Simulation summary

crystal	symmetry	case	functional	remark	result
Zr3Ge	P4_2/n, #86	-	DFT-r2SCAN	-	ratio of the second-largest to the largest principal plasma energy 0.76; α_sol (flat surface) 44 %; daylight transmittance at a film thickness of 10 nm 27 %; localised surface plasmon Q factor (−ε_1/ε_2) for 633 nm light 0.046; reflectance at 633 nm 54 %; reflectance difference between polarizations at 633 nm 1 points
Hf2Al4C5	R-3m, #166	-	G0W0 from r²SCAN	-	G0W0 electron lifetime at 2 eV 7.3 fs; inelastic mean free path of electrons at 2 eV from one-shot GW 4.4 nm; inelastic mean free path of electrons at 5 eV from one-shot GW 1.3 nm; quasihole lifetime at 2 eV from one-shot GW 3.0 fs; inelastic scattering length of holes at 2 eV in the G0W0 approximation 1.3 nm
Na2HgGeTe4	I-42m, #121	-	r²SCAN with independent particles and HSE06's gap, at long wavelengths	-	static birefringence Δn (IPA) 0.408; static refractive index in the independent-particle approximation 3.11
Fe5Co4	I4/mmm, #139	-	r²SCAN, for the best-conducting or the mean polarisation	above a zero of ε1 at 2.43 eV that is too damped to count	energy of the lowest-lying plasmon mode for the most conducting or the mean polarization 6.96 eV
Ag2SnTe2Se	Cmc2_1, #36	temperature: 100	DFT-r2SCAN	-	lattice contribution to the c-axis thermal conductivity at 100 K from Boltzmann transport theory at the r2SCAN level 2.52 W/(m K)
Fe6CoSi	R-3m, #166	-	Meep, on r²SCAN	-	contrast of the reticle's dense line/space pattern 96.5 %; reticle-induced offset in best focus between two pitches 6.8 nm
Ga2AlAsTe3	Cm	(001) surface	DFT-r2SCAN	may be polar	surface energy 0.5 J m⁻²
BiScS3	R3c, #161	-	DD-RSH-CAM with spin-orbit coupling	-	calculated electronic band gap 1.8 eV